Calculated properties

DFT-r2SCAN gives trigonal Sn3SSeTe (11-20) (#156) (film thickness 6.4 Å) a CBM depth below vacuum of 3.97 eV.
DFT-r2SCAN predicts that the Pb_Sn defect (site 2 of 5) in monoclinic Sn2Na (#12) (1-in-16 replacement) (remark: doubtful) has a DOS near EF (about ±0.4 eV) of 0.135 states/eV per atom.
DFT-PBE gives zinc-blende CdSe (110) (#216) (film thickness 10.8 Å) a CBM depth below vacuum of 4.49 eV. Experiment gives CdSe (P63mc) an electron affinity of 4.95 eV (approximate value).
HSEsol gives the P_S defect (site 1 of 3) in hexagonal AgLa3SiS7 (#173) (3.57% P doping) a calculated maximum gap around the Fermi energy of 1.713 eV, a calculated HOMO-LUMO energy gap ΔEHL of 0.942 eV, a total magnetization of the cell of 1 μB and a max. atomic spin moment ms of 0.303 μB.
DFT-PBE predicts that hexagonal Sc3Lu5Te (#189) has a DOS near EF (about ±0.4 eV) of 1.088 states/eV per atom, a maximum zone-centre vibrational frequency of the computational cell of 187.9 cm-1 and an energy of mixing ΔE_mix (reference states: Lu8Te and Sc8Te, both in space group P-62m) of 25.24 meV atom⁻¹.
revPBE predicts that the (001) surface of Cd2P3I (C2/c) (3.7 Å film) (remark: doubtful: it includes the strain energy of another functional's geometry) has a surface energy per unit area of 0.31 J m⁻².
DFT (LDA) predicts that the As_Se defect in a sheet of ordered AlSe0.5S0.5 (1-in-9 replacement) has an E_vac − E_VBM of 5.66 eV.
DFT-PBEsol gives tetragonal ordered Zr0.75Ti0.25O2 (#121) a ⟨ε∞⟩ of 5.796, a directionally averaged long-wavelength refractive index of 2.408 and a ne − no of -0.146.
PET-OMat-S (machine-learned potential) predicts that chalcopyrite GaCuSe2 (110) (#122) (film thickness 12.0 Å) has a surface energy per unit area of 0.32 J m⁻².
DFT-PBE predicts that hexagonal Os (#194) has a DOS near EF (about ±0.2 eV) of 0.586 states/eV per atom and an average Fermi velocity of 8.041 10⁵ m/s.
DFT-PBEsol gives the V_Si⁰ defect (site 2 of 3) in trigonal ordered Si0.5Sn0.5 (#156) (silicon-rich, 24 atoms/cell) a formation energy of 1.33 eV.
rev-vdW-DF2 gives monoclinic WSSe (#12) a formation energy per atom of -0.77 eV/atom.
DFT-r2SCAN predicts that Li substituting for Zn (site 2 of 5) in MgZn5S3Te3 (Pm) (1 in 10) has a ΔE_sub of -0.18 eV.
DFT-PBE gives monoclinic ordered In0.75Ga0.25Sb (010) (#8) (film thickness 4.6 Å) an average nearest-neighbor distance of 2.748 Å, a height difference between the highest and lowest nuclei in the film of 3.245 Å and a shortest interatomic distance of 2.645 Å.
DFT-PBE gives trigonal Al3PAs2 (#156) an a of 4.002 Å and a c-axis length of 9.805 Å.
LAK predicts that rhombohedral BiSb (11-20) (#160) (film thickness 9.0 Å) has an E_vac − E_VBM of 4.41 eV.
PET-OMAD-S (machine-learned potential) predicts that Zr2Hf2C3N (I4/mmm) has a bulk modulus K of 228 GPa.
PBE+D3(BJ) gives the Sb_W defect in hexagonal WNbS2Se2 (#187) (25% Sb doping) (remark: doubtful) a DOS near EF (about ±0.4 eV) of 0.541 states/eV per atom.
DFT-r2SCAN predicts that the (11-20) surface of Al5P4As (R3m) (7.8 Å film) has an E_vac − E_VBM of 5.93 eV.
PBE+rVV10L predicts that a two-dimensional structure of GaIn5TeSe5 (remark: doubtful: it includes the strain energy of another functional's geometry) has a mixing enthalpy ΔH_mix with respect to In5GaSe6 and In5GaTe6 in the same 2D structure of 6.353 meV atom⁻¹.
DFT-PBE gives C substituting for N in GaAlNAs (Pmm2) (1 in 8) an a of 3.458 Å, a unit cell dimension b of 3.670 Å, a c-axis length of 5.239 Å, a doped-site bond distance d_avg, averaged over the 4 nearest neighbours of 2.025 Å and a relative variation of the volume per atom of 0.450 %.
DFT-PBEsol gives the As_Ge defect in orthorhombic PtGe2 (#58) (1-in-16 replacement) an a of 5.726 Å, a unit cell dimension b of 6.222 Å, a c-axis length of 2.942 Å, a doped-site bond distance d_avg, averaged over the 4 nearest neighbours of 2.517 Å and a relative variation of the volume per atom of 0.156 %.
PET-OMat-S (machine-learned potential) predicts that tetragonal Ni2Fe (#139) has a bulk modulus K of 164 GPa.
DFT-HSE06 gives monoclinic Co2InNa3O6 (#12) a calculated electronic band gap of 4.00 eV.
rev-vdW-DF2 gives monoclinic Ni3CoSi4 (#6) a DOS near EF (about ±0.4 eV) of 0.285 states/eV per atom.
WC gives a thin (110)-oriented layer of CoFe (approximately 10 Å thick, with Ru on the outermost Co sites) an E_vac − EF of 5.11 eV.
HSE06@PBE predicts that trigonal Bi2Mg2Sr (11-20) (#164) (film thickness 9.7 Å) has a CBM depth below vacuum of 3.17 eV.
AM05 gives the (11-20) surface of wurtzite AlN (P63mc) (7.8 Å film) an E_vac − E_VBM of 5.73 eV. When AlN (P63mc) is measured, the ionisation energy is 9.5 eV (air-exposed epitaxial film, unchanged after sputter and anneal, synchrotron ARUPS).
DFT-PBEsol predicts that monoclinic ordered Cd0.75Zn0.25S0.25Se0.75 (010) (#8) (film thickness 6.2 Å) has an average nearest-neighbor distance of 2.460 Å, a height difference between the highest and lowest nuclei in the film of 4.703 Å and a shortest interatomic distance of 2.318 Å.
DFT (LDA) predicts that the C_N defect in a sheet of ZrNBr (1-in-8 replacement) has an E_vac − EF of 6.61 eV.
DFT-r2SCAN predicts that the Co_Cr defect in orthorhombic ordered Na0.5Li0.5CrF4 (#71) (1-in-6 replacement) (remark: doubtful: it includes the strain energy of another functional's geometry) has a ΔE_sub of 3.63 eV.
DFT-HSE06 predicts that a two-dimensional structure of ordered Sn0.5Ge0.5Sb2Te4 has a CBM depth below vacuum of 4.05 eV.